Crystal & Space group & System & Method & E(ε) − E(0) [meV/atom] & Mean in-plane stress (negative in compression) [GPa] \\
\hline
Ga$_3$P$_2$As & P3m1 & -0.75% equibiaxial strain in (0001) & GFN1-xTB (tight binding) & 1.160 & -1.103 \\
BaSrMgB2S6 & Cm & +2% biaxial strain in the (100) plane, other dimensions held & PET-MAD-S 1.6 (machine-learned potential) & 6.569 & 2.275 \\